transition-state theory on optB88-vdW//r2SCAN+rVV10 (no better than guessing on published processes) run on bare Mo(110) vs. AlN(0001) with θ(NH₂) = 0.75 and θ(NH₃) = 0.25 per top Al atom, initial uptake of MoCl5 after the inhibitor (dimethylamino)trimethylsilane (100 Pa; a full layer wherever it stays), precursor at 10 Pa (remark: r2SCAN+rVV10 missed its lab check on sticking probabilities; first steps on ideal surfaces, not a film's selectivity; this approach missed its lab check on selectivity; uptake on AlN may be too low; uptake on Mo(110) may be too high) finished: log10[uptake rate on Mo(110) / uptake rate on AlN] at 250 °C = 2.9, log10[uptake rate on Mo(110) / uptake rate on AlN] at 400 °C = 3.4, log10[uptake rate on Mo(110) / uptake rate on AlN] at 550 °C = 3.6